When orthorhombic AgCNS is calculated with HSE06, the theoretical smallest direct gap is 3.468 eV and the median optical transition energy E_med is 8.134 eV.

When Ga2Te2ClBr (space group #8) is calculated with r2SCAN+D3(BJ), the theoretical smallest direct gap is 1.625 eV.

We ran HSE06 on tetragonal KNbO3 (+2% biaxial strain in the (110) plane) and found that its theoretical smallest direct gap is 3.733 eV, its E_strain is 6.242 meV atom⁻¹ and its average in-plane stress (tensile positive) is 4.139 GPa.

When SnSi4O9 (space group C2) (at 3 GPa) is calculated with HSE06, the theoretical smallest direct gap is 4.509 eV and the hole effective mass (harmonic mean over directions) is 2.551 m_0.

When C3H9ClSi (space group #11) (+2% biaxial strain in the (100) plane) is calculated with rVV10, the theoretical smallest direct gap is 5.566 eV.

We ran GW (G₀W₀@HSE06) on CuAu-type CuInS2 (-0.8% biaxial strain in the (001) plane) and found that its theoretical smallest direct gap is 1.028 eV and its median optical transition energy E_med is 5.666 eV. Experiment gives unstrained CuInS2 (I-42d) a band gap of 1.53 eV (bulk).

We ran HSE06 on Sr2HfZrF12 (space group #21) and found that its theoretical smallest direct gap is 8.896 eV.

When Si2HCl5 (space group #14) (at 1 GPa) is calculated with HSEsol, the theoretical smallest direct gap is 5.854 eV and the hole effective mass (harmonic mean over directions) is 2.393 m_0.

We ran HSE06 on Bi2SiN2O2 (space group #164) (on the lattice of Bi2CN2O2) and found that its theoretical smallest direct gap is 1.635 eV, its hole effective mass (harmonic mean over directions) is 0.952 m_0 and its median optical transition energy E_med is 5.600 eV.

We ran HSE06+D3(BJ) on SbCl5 (space group #14) (at 3 GPa) and found that its theoretical smallest direct gap is 2.942 eV and its hole effective mass (harmonic mean over directions) is 2.066 m_0.

We ran PBE0 on Y4C3 (space group #220) (at 4.5 GPa) and found that its theoretical smallest direct gap is 1.570 eV.

We ran HSEsol on BaLi4P2 (space group #166) and found that its theoretical smallest direct gap is 1.936 eV.

When GaAlSe3 (space group #36) is calculated with HSE06+D3(BJ), the theoretical smallest direct gap is 1.819 eV.

We ran HSE06+D3(BJ) on In2B4N3As3 (space group #38) and found that its theoretical smallest direct gap is 0.804 eV.

When W2MoSe4Te2 (space group #187) is calculated with HSE06, the theoretical smallest direct gap is 1.285 eV.

When HgGaCl4 (space group #2) (at 4 GPa) is calculated with HSE06+D3, the theoretical smallest direct gap is 3.897 eV.

We ran DD-RSH-CAM on Cs2SrTe2O8 (space group #166) and found that its theoretical smallest direct gap is 7.132 eV.

When CuGa2SbS2 (space group I-4m2) (on the lattice of CuGa2AsS2) is calculated with HSE06, the theoretical smallest direct gap is 0.530 eV.

When Sr2CaGa2As4 (space group #12) (-2.4% biaxial strain in the (001) plane) is calculated with HSE06, the theoretical smallest direct gap is 0.458 eV.

We ran GW (G₀W₀@HSE06) on YBiCu2Te4 (space group #10) and found that its theoretical smallest direct gap is 1.836 eV and its median optical transition energy E_med is 3.648 eV.

We ran HSE06 on MgCdSe2 (space group I-42d) and found that its theoretical smallest direct gap is 2.554 eV, its modulus of rigidity (Hill average) is 16.91 GPa, its VRH-averaged elastic modulus E is 45.58 GPa, its elastic stiffness constant C11 is 62.35 GPa, its elastic stiffness constant C12 is 43.37 GPa and its elastic stiffness constant C13 is 43.31 GPa.

We ran HSE06@PBE on LiBGeO4 (space group I-4) and found that its theoretical smallest direct gap is 6.920 eV.

When K2PdS2 (space group #36) is calculated with PBEsol, the theoretical smallest direct gap is 1.513 eV.

We ran HSE12+SOC on Li2ThBi2 (space group #164) (at 1 GPa) and found that its theoretical smallest direct gap is 0.780 eV.

When Zn2LaBiO6 (space group #148) (+1.8% shear strain between [11-20] and [1-100]) is calculated with evGW@r2SCAN, the theoretical smallest direct gap is 4.493 eV.

We ran SCAN on Ba2GaSbO6 (space group #225) and found that its theoretical smallest direct gap is 0.997 eV.

When ferroelectric LiTaO3 (space group #161) (+1.12% shear strain between [0001] and [11-20]) is calculated with SOGGA, the theoretical smallest direct gap is 3.768 eV. As measured, unstrained LiTaO3 (R3c) has a smallest direct gap of 4.9 eV (298 K).

We ran CAM-B3LYP on TiGeO4 (space group I-4) (on the lattice of SiGeO4) and found that its theoretical smallest direct gap is 9.602 eV and its median optical transition energy E_med is 13.48 eV.

When MgBe3Ge4P8 (space group #5) (-0.75% biaxial strain in the (001) plane) is calculated with HSE12, the theoretical smallest direct gap is 1.989 eV.

When Y4Hf3Zr3O18 (space group #8) is calculated with vdW-DF3-opt1, the theoretical smallest direct gap is 2.901 eV.

When HgSb2SeSCl2 (space group #8) is calculated with DD-RSH-CAM, the theoretical smallest direct gap is 2.161 eV.

We ran rev-vdW-DF2 on SO2 (space group P42/mbc) and found that its theoretical smallest direct gap is 4.299 eV.